Computed values

surface reaction C2H2(a) → 2 CH(a) on Si-terminated Mo3Si (110) precovered with 11.8 N per square nanometre, supercell area of 1.35 nm²; harmonic transition-state theory on r2SCAN+rVV10//rev-vdW-DF2 (remark: the same calculation in rev-vdW-DF2 missed its lab check on clean surfaces' barriers; the layer has a lower arrangement that the search missed; the surface itself rearranges; the layer rearranges into a lower form than its reference; may include a further rebuilding of the surface; any barrier to entering the layer is left out); log10(sr) at 300 °C, with sr the reactive sticking coefficient without blocking by the layer 0.0
reaction Ru(Me-amd)(CO)* → Ru(CO)* + Me-amd* on Ru(10-15) precovered with 11.8 O per nm², 1.35 nm² cell, Me-amd: N,N'-dimethylacetamidinate; optB88-vdW//rev-vdW-DF2 (remark: the same calculation in rev-vdW-DF2 missed its lab check on clean surfaces' barriers; the saddle has no imaginary mode on a rigid slab; the search may have missed a lower arrangement of the layer; DFT didn't follow the whole path; it binds differently on the clean surface); transition-state energy relative to that on the clean surface, both referenced to the gas phase 2.95 eV
zirconium disilicide (space group Cmcm), germanium diffusion by exchange with a vacancy, on Si's site, paired with a Si vacancy, axes c < a < b; optB86b-vdW on r2SCAN geometries (remark: the same calculation in r2SCAN missed its lab check); Ea for diffusion at constant cv 1.03 eV
O on C's site near the interface of SiO2 on the polar faces of 4H-SiC, 6.2 Å into the 4H-SiC from interface 2, the C face, (000-1), of 4H-SiC against SiO2, at a site bonded to 4 Si; r2SCAN (remark: one site in one model; the same calculation in HSE06 missed its lab check); effective electron correlation energy, U_eff, of the defect in charge state +1 0.37 eV
intermediate of the gas-phase addition Nb((CH3)3CN)(N(CH3)2)3 + BH3 → NbH(BH2NC(CH3)3)(N(CH3)2)3, singlet state, old and new bonds both present; r2SCAN-D4//ωB97X-D3(BJ) (remark: not checked against measurements); enthalpy relative to the separated reactants at 298 K -171.7 kJ mol⁻¹
aluminium nitride, Li_Al-Ge_Al associate, charge 0, spin 1/2, about Cs symmetry, nucleus: N with 4 Al at 1.89 to 1.90 Å, 2.88 Å from the atom with the most spin; HSE06; ¹⁴N isotropic hyperfine coupling constant 3.46 MHz; ¹⁴N anisotropic hyperfine constant b (A∥ = a + 2b) 2.49 MHz; CQ(¹⁴N) 0.19 MHz; quadrupole asymmetry parameter 0.27; local spin population from Voronoi analysis 0.043 electrons; s-projected spin magnetization within the atom's PAW sphere 0.002 electrons
LiF surface with (100) orientation, ligand transfer F* + AlCl(CH3)2 → Cl* + AlF(CH3)2, which hands Cl to a top Li atom (originally bonded to 5 F), 1.18 nm² supercell; ωB97M-V//r2SCAN+rVV10 (remark: not checked against measurements); adsorption energy E_ads prior to reaction, with negative values for exothermic adsorption -1.38 eV; E_rxn, isolated reactants to isolated products 0.04 eV
an O vacancy with added H near the interface of amorphous Al2O3 on amorphous InGaZnO4, 2.0 Å into the amorphous Al2O3 from interface 1; r2SCAN (remark: one site in one model; the defect moves or rebonds away from this site; a lower structure may be missing; the passivant doesn't stay bonded at the defect; its depth differs with its charge; not checked against measurements); binding energy of H relative to a free H atom (positive if bound), charge state +2 before and after binding 0.81 eV
bare monoclinic HfO2(-111), C atom (in C6H18N3Zr; bonded to 3 H and N; one of 6 alike) of the adsorbed product of the step Zr(NMe2)4 → Zr(NMe2)3* + NMe2*, coverage 0.76 per nm²; HSE06 ΔSCF on r2SCAN+rVV10 geometries (remark: not checked against measurements; the product may have lower forms); C 1s chemical shift relative to C bonded to 3 H and N in gaseous tetrakis(dimethylamido)zirconium, averaged over 8 such atoms -0.11 eV
cadmium(II) telluride, Cd_Te, in the q = 0 charge state; r2SCAN (remark: such values missed their lab check, which had only other elements); Cd 3d ΔBE (initial state, defective minus perfect crystal, 2-atom average at 4.7 Å from the defect center) -0.05 eV; Te 3d ΔBE (initial state, defective minus perfect crystal, 2-atom average at 4.7 Å from the defect center) 0.12 eV; Cd 3d ΔBE (initial state, defective minus perfect crystal, 2-atom average at 4.9 Å from the defect center) -0.06 eV; Te 3d EB(defective) − EB(pristine) in the initial-state picture for an atom 5.5 Å from the defect centre 0.05 eV; Cd 3d EB(defective) − EB(pristine) in the initial-state picture for an atom 5.5 Å from the defect centre -0.04 eV
non-crystalline In–Ga–Zn oxide with [In]:[Ga]:[Zn] = 2:1:3, In atom (bonded to 6 O; 3.99 Å from the defect) at an O vacancy (charge 0; the missing O was bonded to 1 Ga and 3 Zn; nearest metals Ga at 1.6 Å, Zn at 1.7 Å, Zn at 1.9 Å, Zn at 2.4 Å and Zn at 3.4 Å); LAK on r2SCAN geometries (remark: such values missed their lab check, which had only other elements; a learned potential made the glass); ¹¹⁵In quadrupole coupling C_Q (eQV_zz/h) 207 MHz
β-Si3N4(0001) surface with 6.0 NH2/nm² and 6.0 NH/nm², reaction N-Zr(NH2)(NMe2)2* + NH3 → N-Zr(NH2)2(NMe2)* + HNMe2 (co-reactant's ligand exchange; following N-H* + Zr(NMe2)4 → N-Zr(NMe2)3* + HNMe2 and then N-Zr(NMe2)3* + NH3 → N-Zr(NH2)(NMe2)2* + HNMe2; the grafted Zr is bonded to one NH and one NH2 of the surface), cell area 1.50 nm²; RPBE//r2SCAN+rVV10 (remark: not checked against measurements; includes a rearrangement of the surface); binding energy of the reactant to the surface (negative if bound) -0.26 eV
metallic rhodium (space group Fm-3m), beryllium diffusion by exchange with a vacancy, on the Rh sublattice, in a pair with one Rh vacancy; r2SCAN (remark: not checked against measurements); migration energy for three-dimensional diffusion 1.17 eV; E_saddle,max (solute hops) − E_min (solute–vacancy pair) 0.41 eV; binding energy of the solute–vacancy pair (positive values mean binding) -0.01 eV
atomic Al adsorbed on Al/Rh-terminated RhAl(110) precovered with 5.9 Cl per nm², supercell area of 1.01 nm²; RPBE//rev-vdW-DF2 (remark: the same calculation in rev-vdW-DF2 missed its lab check on clean surfaces; an adsorbed state may be short-lived); ΔEf (reference: Al(s)) 0.25 eV; shift in adsorption energy vs. the clean surface (positive if weaker) 0.61 eV
CH3C(CH3)NCHCHN_ads → CH3C(CH2)NCHCHN_ads + H_ads on aluminum-terminated NiAl(100); harmonic transition-state theory on optB88-vdW//rev-vdW-DF2 (remark: the same calculation in rev-vdW-DF2 missed its lab check on barriers); decadic logarithm of the forward rate coefficient in s⁻¹ at 200 °C 2.8; decadic logarithm of the forward rate coefficient in s⁻¹ at 300 °C 4.7; decadic logarithm of the forward rate coefficient in s⁻¹ at 400 °C 6.0; 300 °C reverse rate constant per site at unit coverages, log10(k/s⁻¹) -1.4
vanadium trialuminide (space group I4/mmm), v_Al-N_i associate, D022-type structure, Al vacancy at 4d; LAK + defect scattering theory (remark: not checked against measurements; only the initial slope, as a whole at.% may add far less); orientationally averaged specific residual resistivity (dilute limit) 147 μΩ cm per at.%
gallium(III) nitride, Sn_Ga-Li_Ga associate, charge -1, Cs symmetry, local vibrational mode: the 3rd highest of 9, mostly of atoms other than the defect's Li; PBEsol at r2SCAN's lattice (remark: may lie within the host's longitudinal optical band); harmonic frequency 730 1/cm
GaP (space group F-43m) doped with 7.7×10²⁰ cm⁻³ Se occupying 3.12% of the P sublattice, periodically doped with neutral impurities, r2SCAN cell parameters from before doping, excluding SOC; HSE06 on r2SCAN geometries (remark: not checked against measurements); doped-to-undoped band velocity ratio at the Fermi surface, corrected for supercell band folding 1.04; spectral weight of the unfolded band at the Fermi surface 78 %; projection of the band onto Se atoms at the Fermi surface 3.3 %; percentage contribution of the replaced atom to the undoped band at the Fermi level 1.2 %
Si2N2O (space group Cmc21), Ni on Si's site, charge +1, spin 5/2, about C1 symmetry, nucleus: Si with 1 O at 1.61 Å and 3 N at 1.71 to 1.74 Å, 3.09 Å from the atom with the most spin, mean of 2 alike; DD-PBE0 on HSE06 geometries; local spin population from Voronoi analysis 0.004 electrons
amorphous gallium-zinc oxide (2:1 Ga:Zn), Ga atom (neighbours O at 1.80, 1.84, 1.85 and 1.89 Å; nearest metal Ga at 2.95 Å; 4.45 Å from the defect) at an O vacancy (charge +1; the missing O was bonded to 2 Ga and 1 Zn; nearest metals Ga at 1.6 Å, Zn at 1.8 Å, Ga at 3.1 Å, Zn at 3.3 Å and Ga at 3.5 Å); LAK on r2SCAN geometries (remark: not checked against measurements; a learned potential made the glass; the isotropic part lacks core polarization; this form is never the stable one in HSE06); A_iso(⁶⁹Ga) 79.8 MHz; ⁶⁹Ga principal HFCC (smallest in magnitude) 76.2 MHz; intermediate-magnitude ⁶⁹Ga A-tensor principal component 76.3 MHz; ⁶⁹Ga HFC tensor principal value of greatest magnitude 86.9 MHz
adsorbed Ti monomer on Mo(110) stretched biaxially by 1.5%; transition-state theory on PBEsol with r2SCAN+rVV10's prefactor (remark: not checked against measurements); hop frequency per pathway in the easiest direction at 25 °C 1.5e+07 s⁻¹; hop frequency per pathway in the easiest direction at 100 °C 1.8e+08 s⁻¹; hop frequency per pathway in the easiest direction at 250 °C 2.9e+09 s⁻¹; hop frequency per pathway in the easiest direction at 400 °C 1.3e+10 s⁻¹
Ge(100)-(2×1), with one H on each dimer atom, etch step (*Ge)Ge(OH)3 + HF(g) → *GeH + GeF(OH)3(g) (HF breaking the last Ge-Ge back bond; once the site has reacted with 2 H2O), 1.28 nm² cell; HSE06-D3(BJ)//r2SCAN+rVV10 (remark: its k-points omit Γ, so the gap may be too wide); calculated HOMO–LUMO gap of the thin slab before the step, including surface states 1.86 eV; highest occupied level of the slab relative to the vacuum level before reaction -5.09 eV; position of the slab's lowest empty level prior to reaction, with the vacuum level set to zero -3.23 eV; calculated band gap of the thin slab at the transition state, including surface states 1.85 eV
α-cristobalite SiO2(101) with a single-silanol density of 4.9 nm⁻², band of the torsion of OH bonded to Si (one mode per cell) at the reacting site after the step O-HfCl3* + MeNH2 → O-HfCl2(NHMe)* + HCl (earlier: HfCl4 binds at O-H and loses Cl as HCl), 1.6 nm² surface cell; r2SCAN+rVV10 (remark: such values missed their lab check in r2SCAN+rVV10; the product may have lower forms); harmonic vibrational frequency 854 1/cm; vibrational wavenumber in the harmonic approximation with hydrogen exchanged for deuterium 617 1/cm
Ge_Ti substitutional defect in amorphous Ti35Al15N50, site average; r2SCAN (remark: a learned potential made the glass); Ge Bader charge 1.24 e; volume of the Bader basin of Ge 12.5 Å3; magnetic moment on Ge 0 μ_B; minimum interatomic distance to Ge 1.92 Å
Co on Cu(111)-supported pseudomorphic bilayer Rh (one adatom); transition-state theory on RPBE with r2SCAN+rVV10's prefactor (remark: not checked against measurements; probably depends on the cell's size; the added element's arrangement is assumed); per-path rate constant for hopping in the direction with the second-lowest barrier at 25 °C 1.1e+10 s⁻¹; per-path rate constant for hopping in the direction with the second-lowest barrier at 100 °C 3.2e+10 s⁻¹; per-path rate constant for hopping in the direction with the second-lowest barrier at 250 °C 1.2e+11 s⁻¹
Si–Ge bond cleavage in SiH2(GeH3)-GeH3 (a cluster model of SiGe) by F⁻ in aqueous solution, no added explicit waters, c(etchant) = 1 mol dm⁻³, via an associative pathway; ωB97M-V/SMD//B3LYP-D4 (remark: this method missed its lab check; no saddle was found, so a constrained structure stands in for it; with so few waters the separated reactants lie too high, so the etchant seems too reactive); ΔE_elec of TS1 (Si-F formation) vs. separated reactants -5.3 kJ mol⁻¹; electronic energy ΔE of the second TS (rupture of the Si–Ge bond) measured from the separated reactants -26.1 kJ mol⁻¹
NH3-assisted Si(NHSiH3)(NH2)2-NHSiH3 + H2O reaction (aqueous Si–N cleavage, silicon nitride cluster model), 3 extra explicit H2O, [etchant] = 1 M, associative pathway; ωB97M-V/SMD//B3LYP-D4 (remark: this method missed its lab check); IM3 adduct electronic energy (vs. free reactants) -35.9 kJ mol⁻¹; electronic energy of the fourth transition state (Si–N bond breaking) with respect to the isolated reactants -31.6 kJ mol⁻¹; Eel(product complex) − Eel(separated reactants) -104.0 kJ mol⁻¹
Nb atom inserted into amorphous TaC, relaxed from the largest voids, site-averaged; r2SCAN (remark: this method missed its lab check; a learned potential made the glass; an estimate, as the glass settled further at some sites; the glass settled further at some sites; other atoms move most in some hops; single hops understate the barrier to diffusion); dissolution energy at the saddle point of the lowest-barrier hop, relative to bulk Nb 0.86 eV
non-crystalline In–Ga–Zn oxide with [In]:[Ga]:[Zn] = 10:1:1, O atom (bonded to 4 In at 2.12 to 2.24 Å) (the lower in coupling of 2 such), quenched, defect-free, sample ID 5; r2SCAN (remark: such values missed their lab check; a learned potential made the glass); ¹⁷O C_Q -1.49 MHz; η (EFG) 0.51
RuCp2 adsorbed on bare diamond(100), with symmetric dimers (2×1), 0.99 intact molecules per nm²; r2SCAN+rVV10 (remark: partly dissociated, with a bond stretched by over 18%; at best metastable, as a reacted form is lower in r2SCAN+rVV10); shortest Ru(adsorbate)-C(surface) bond length 2.12 Å; minimum C_ads–C_surf bond length 1.49 Å; maximum change in Ru–C bond length upon adsorption 2.152 Å; maximum change in C–C bond length upon adsorption 0.159 Å; maximum change in C–H bond length upon adsorption 0.095 Å
Ni3Sn4 (space group C2/m), Ni3Sn4-type structure, axes b < c < a, β = 105°, in tension along [100], other stresses relaxed; RPBE (remark: the same calculation in r2SCAN missed its lab check); ideal tensile strength σ_ideal at the first Cauchy stress maximum 9.26 GPa
surface dissociation step SiClOCH(CH3)2* + * → SiOCH(CH3)2* + Cl* on Si/Ti-terminated Ti5Si3(0001); r2SCAN+rVV10//rev-vdW-DF2 (remark: not checked against measurements; run without spin, with rev-vdW-DF2's change with spin added; the program warned about an electronic state); energy of reaction with all species adsorbed separately -0.82 eV